Calculated properties

montroydite (HgO) (Pnma); HSE06+D3(BJ); median optical transition energy: 6.901 eV
Pd$_7$Au$_5$ intermetallic (C2/m), (100) face, 12.8 Å thick layer; r2SCAN meta-GGA; near-Fermi-level density of states (DOS, window half-width ≈ 0.2 eV): 1.184 states/eV per atom
calcium iron cobalt carbide (CaFeCoC$_2$) (I$\bar{4}$m2); r2SCAN meta-GGA; formation energy from the elements: -0.07 eV/atom
barium iridium germanide (BaIrGe$_3$) (I4mm), $\mathrm{Pb_{Ge}}$ center (4-fold site), sublattice concentration 1/15; SG4; substitutional energy: 0.95 eV
CaCuPtGe2 (I-4m2); DFT (PBEsol); minimum optical phonon frequency ω$_{min}$ at the Γ point (imaginary modes negative): 33.34 cm-1
barium calcium telluride (Ba$_3$CaTe$_4$) (Cmmm); r2SCAN meta-GGA; lattice constant a: 9.770 Å; b: 13.81 Å; length of lattice vector c: 4.882 Å
D019 Mn3Ga (P63/mmc), Co substituting for Ga, 1 in 6; r²SCAN+rVV10 (remark: not the ground state); near-Fermi-level density of states (DOS, window half-width ≈ 0.4 eV): 0.673 states/eV per atom; spin polarisation in the vicinity of the Fermi level: -46.59 %; total spin magnetic moment of the cell: 67.22 μ_B; maximum site-projected spin moment: 3.783 μ_B
strontium nickel zinc phosphide (Sr$_2$NiZn$_2$P$_3$) (P6$_3$/mmc), $\mathrm{Ba_{Sr}}$ center, sublattice concentration 1/12; r2SCAN meta-GGA; lattice constant a: 4.018 Å; length of lattice vector c: 23.28 Å; ⟨d⟩ from the doped site to its 12 NNs: 3.302 Å; atomic volume change ΔΩ/Ω$_0$: 0.818 %